compound  symmetry  system  method  remark  calculated band gap [eV]  measured
Pb2Ga2O5  Immm  -  GW (G0W0@HSE06)  -  3.73  -
TiRuSi  Pnma, no. 62  -  r²SCAN+D3(BJ)  -  0.00  -
InCuAl2O4  P-6m2  -2.25% uniaxial strain along [11-20]  LDA  doubtful: the result may owe much to the strain of another method's geometry  0.00  -
Np$_2$Te$_5$  P4$_2$/nmc, no. 137  +1% uniaxial strain along [110]  PBEsol  -  0.00  -
A7 elemental phosphorus  R$\bar{3}$m, no. 166  -1% uniaxial strain along [1-100]  HSE06+D3(BJ)  -  0.00  unstrained P (black phosphorus, orthorhombic, Cmce): band gap 0.34 eV (direct, bulk, approximate)
TaSn  I4/mmm, no. 139  on the lattice of VSn  r2SCAN  -  0.00  -
Y2PdAg  Fm-3m  -  AM05  -  0.00  -
Mn$_3$Si (trimanganese silicide)  Pm$\bar{3}$n, no. 223  at 8 GPa  PBEsol+SOC  -  0.00  Mn3Si (Fm-3m) at ambient pressure: band gap 0 eV (metallic, no gap)
Fe2Co  I4/mmm  -  PBEsol  -  0.00  -
ErIrSi3  I4mm  -  r2SCAN  -  0.00  -
D019 Fe3Ge  P63/mmc  -3.6% biaxial strain in the (0001) plane, other dimensions held  PBEsol+DMFT  -  0.00  -
MgSnSi2O6  R-3  -  HSE06  -  3.58  -